DFT results

compound & case & functional & remark & result \\
\hline
am-SiO$_2$ with a surface concentration of 4.1 Si-CH$_3$ moieties per nm² & O atom (in a molecule with no bond to the surface; bonded to H and C; donating an H bond to O) of intact adsorbed hexafluoroacetylacetone (enol), coverage = 0.69/nm2 & r2SCAN ΔSCF on r2SCAN+rVV10 geometries & its lab check passed, but had no case like this; one small patch, and a learned potential made the glass; at best metastable, as a reacted form is lower & O 1s binding energy (referenced to the vacuum level of the adsorbate-free surface, calibrated to one measured line) 539.14 eV; E$_B$(O 1s) − E$_B$(substrate O 1s) 1.80 eV; O 1s CLS in the initial-state approximation, relative to the substrate peak 1.92 eV; final-state contribution to the O 1s core-level shift relative to the substrate peak -0.12 eV \\
HfO$_2$($\bar{1}$11) (monoclinic, hydroxylated, 2.3 terminal OH nm⁻² + 2.3 bridging OH nm⁻²) & O atom (in C6H18HfN3O3; bonded to C, O and Hf) of the adsorbed product of the step O-Hf(NMe2)3* + O3 → O-Hf(NMe2)2(NMeCH2-OOOH)* (earlier: Hf(NMe2)4 binds at O-H and loses NMe2 as HNMe2), coverage = 0.76/nm2 & HSE06 ΔSCF on r2SCAN+rVV10 geometries & its lab check passed, but had no case like this; the product may have lower forms; less sure, as electrons probably drifted into a level that the hole pulls down & O 1s binding energy (referenced to the vacuum level of the adsorbate-free surface, calibrated to one measured line) 538.63 eV; E$_B$(O 1s) − E$_B$(substrate O 1s) 3.43 eV \\
hydroxylated alpha-phase Al$_2$O$_3$ (0001) with 15.3 × 10¹⁴ bridging OH groups per cm² & O atom (bonded to C and Hf) of intact adsorbed Hf(OMe)4, coverage = 0.73/nm2 & r2SCAN ΔSCF on r2SCAN+rVV10 geometries & its lab check passed, but had no case like this & O 1s binding energy (referenced to the vacuum level of the adsorbate-free surface, calibrated to one measured line) 534.49 eV; E$_B$(O 1s) − E$_B$(substrate O 1s) 0.25 eV; O 1s CLS in the initial-state approximation, relative to the substrate peak -0.02 eV; final-state contribution to the O 1s core-level shift relative to the substrate peak 0.27 eV \\